At the level of a mean-field microkinetic model on rev-vdW-DF2 (worse than guessing on published processes), thermal ALD of W on W(110) from WBr5, then (CH3)2NNH2 (doses: 10 Pa for 2 s then 100 Pa for 10 s, with 5 s purges) (remark: this model missed its lab check; saturation is unsure, as dense layers rebuild the surface; no growth of W; that may be false, as this functional puts deposition too far uphill) shows a net W GPC at 100 °C of 0.00 atoms/nm² and a net W GPC at 200 °C of 0.00 atoms/nm².